Calculated properties

A neutral Rh vacancy (next to 2 Pt, 6 Rh and 4 V) in VRh2Pt (Ama2) (32-atom cell, from the pure elements) was studied in vdW-DF3-opt2 (remark: doubtful: it includes the strain energy of another functional's geometry), where its formation enthalpy equals 2.26 eV.

As-site S in BaCuAs (I4₁md, no. 109) (1/10 substitution) was studied in HSE06 hybrid DFT, where its calculated width of the largest electronic gap close to EF equals 0.704 eV and its calculated electronic gap between occupied and empty levels equals 0.000 eV.